LaK₃Sb₂O₆ (space group No. 164) was studied in r²SCAN, where its hole mass (in the ab plane) equals 2.1 m_e and its hole mass (along c) equals 2.4 m_e.

KPrSeS (space group R3m) was studied in r²SCAN+rVV10, where its hole mass (in the ab plane) equals 0.63 m_e and its hole mass (along c) equals 3.1 m_e.

Within r²SCAN, YAs2O4Cl (space group P4212) is found to have a hole mass (in the ab plane) of 2.5 m_e and a hole mass (along c) of 3.4 m_e.

Within r²SCAN+rVV10, ZrK₂Te₃ (space group No. 14) is found to have a hole mass (at 2° from c) of 0.30 m_e, a hole mass (along b) of 2.5 m_e and a hole mass (at 2° from the normal to the bc plane) of 5.2 m_e.

K₂SeCl₄ (space group No. 139) was studied in r²SCAN+rVV10, where its hole mass (in the ab plane) equals 6.9 m_e and its hole mass (along c) equals 17 m_e.

Within r²SCAN, Ce₃PN₅ (space group No. 140) is found to have a hole mass (in the ab plane) of 28 m_e.

Within r²SCAN, zinc azide (space group No. 5) is found to have a hole mass (along b) of 1.5 m_e, a hole mass (at 7° from the normal to the ab plane) of 1.7 m_e and a hole mass (at 7° from a) of 5.5 m_e.

Within r²SCAN, Cr₂PdKO₈ (space group No. 147) is found to have a hole mass (in the ab plane) of 2.1 m_e.

Within r²SCAN+rVV10, C₁₃H₁₅NO₃ (space group No. 2) is found to have a hole mass (at 2° from a) of 2.9 m_e and a hole mass (at 11° from [111]) of 18 m_e.

Within r²SCAN+U+rVV10, CoPbBr₄ (space group No. 63) is found to have a hole mass (along c) of 0.89 m_e, a hole mass (along b) of 1.0 m_e and a hole mass (along a) of 2.3 m_e.

Within r²SCAN+rVV10, C₁₉H₁₈N₂O (space group No. 9) is found to have a hole mass (along b) of 6.9 m_e and a hole mass (along c) of 8.4 m_e.

HfMnBr₆ (space group No. 163) was studied in r²SCAN+U+rVV10, where its hole mass (in the ab plane) equals 6.1 m_e and its hole mass (along c) equals 44 m_e.

HfSc₂MgO₆ (space group No. 146) was studied in r²SCAN, where its hole mass (in the ab plane) equals 7.3 m_e and its hole mass (along c) equals 4.9 m_e.

HgPrRbTe₃ (space group No. 63) was studied in r²SCAN+rVV10, where its hole mass (along a) equals 0.19 m_e, its hole mass (along b) equals 1.4 m_e and its hole mass (along c) equals 1.5 m_e.

Within r²SCAN+rVV10, PbTl₂Cl₂F₂ (space group No. 139) is found to have a hole mass (in the ab plane) of 0.39 m_e.

PHS2 (space group Pna21) was studied in r²SCAN+rVV10, where its hole mass (along a) equals 1.7 m_e, its hole mass (along b) equals 2.4 m_e and its hole mass (along c) equals 6.2 m_e.